Computed values

TiNbO4(100) in Pmma, #51, 3.9 Å film; LDA; density of states within about 0.2 eV of the Fermi level: 0.581 states/eV per atom; spin polarisation near the Fermi level: -9.63 %; largest spin moment on one atom: 0.311 μB
La6In2N, (111) slab, about 12 Å thick (on the ordered crystal's own axes), with Ga for the outermost In; r²SCAN; density of states within about 0.2 eV of the Fermi level: 1.134 states/eV per atom
TiPdAu2 in Pmmn; r²SCAN; density of states within about 0.2 eV of the Fermi level: 0.601 states/eV per atom
Nb6Mo5Mn(001) in Immm, #71, 20.2 Å film; HSE; density of states within about 0.2 eV of the Fermi level: 0.611 states/eV per atom